First-principles data

formula, space group, case, theory, result
YSc2Pd3, P4/mmm, -, BEEF-vdW, average DOS within approximately ±0.2 eV of the Fermi level 0.694 states/eV per atom
L12 ytterbium trialuminide, -, "(111)-oriented surface, 9.7 Å film", PBEsol, average DOS within approximately ±0.2 eV of the Fermi level 0.978 states/eV per atom
RuPt5, P4/mmm, -, HSE12, average DOS within approximately ±0.2 eV of the Fermi level 0.902 states/eV per atom
lacunar spinel V4GeSe8, F-43m, "(001) surface, 5.0 Å film", PBEsol, average DOS within approximately ±0.2 eV of the Fermi level 0.579 states/eV per atom; near-E_F spin polarization 18.26 %; largest atomic spin magnetic moment 0.852 μ_B